First-principles data

compound & symmetry & method & result \\
\hline
Pd3Ni2Fe2 & C2/m & r²SCAN & Fe 3d electron count per atom (filled states) 6.5; iron 3d band centre (filled states only, Fermi level at zero) -3.72 eV; Ni 3d electron count per atom (filled states) 8.8; nickel 3d band centre (filled states only, Fermi level at zero) -2.06 eV; Pd 4d electron count per atom (filled states) 9.3; palladium 4d band centre (filled states only, Fermi level at zero) -3.53 eV \\
YScCo2Ga & Imm2 & r²SCAN & magnitude of the Ga quadrupole coupling constant 37.6 MHz; highest zero-field quadrupole resonance frequency of the Ga nuclei 20.8 MHz \\